DFT results

amorphous In-Zn oxide (In:Zn = 1:3), Zn atom (bonded to 4 O; 3.87 Å from the defect) at an O vacancy holding one H (charge +1; as H on metal; the missing O was bonded to 2 In and 2 Zn; nearest metals Zn at 1.8 Å, Zn at 2.3 Å, In at 2.5 Å, In at 2.6 Å and Zn at 2.8 Å) | r2SCAN meta-GGA (remark: not checked against measurements; a learned potential made the glass; without the cell's charged background, about 0.2 eV higher per unit of positive charge; with the core hole its sign may differ) | initial-state Zn 1s binding-energy shift (relative to its element's mean in the defect-free film): 0.02 eV | initial-state Zn 1s binding-energy shift (relative to the same atom without the defect): -0.02 eV
amorphous InGaZnO4 (cooled at 3 K/ps), Zn atom (bonded to 4 O; 3.23 Å from the defect) at an O vacancy holding one H (charge -1; as H on metal; the missing O was bonded to 3 In; nearest metals In at 1.6 Å, In at 2.1 Å, In at 2.2 Å, Ga at 2.9 Å and Ga at 3.5 Å) | r2SCAN meta-GGA (remark: not checked against measurements; a learned potential made the glass; metals trap two of the electrons, and in HSE06 such forms are almost never as stable as charge +1; without the cell's charged background, about 0.2 eV higher per unit of positive charge; with the core hole its sign may differ) | initial-state Zn 1s binding-energy shift (relative to its element's mean in the defect-free film): 0.50 eV | initial-state Zn 1s binding-energy shift (relative to the same atom without the defect): 0.14 eV
amorphous 3:1:2 indium-gallium-zinc oxide, Zn atom (bonded to 5 O; 3.65 Å from the defect) at an O vacancy (charge +2; the missing O was bonded to 1 In and 2 Zn; nearest metals Zn at 2.2 Å, In at 2.6 Å, Zn at 2.9 Å, Zn at 3.2 Å and In at 3.2 Å) | r2SCAN meta-GGA (remark: not checked against measurements; a learned potential made the glass; without the cell's charged background, about 0.2 eV higher per unit of positive charge; with the core hole its sign may differ) | initial-state Zn 1s binding-energy shift (relative to its element's mean in the defect-free film): 0.04 eV | initial-state Zn 1s binding-energy shift (relative to the same atom without the defect): 0.10 eV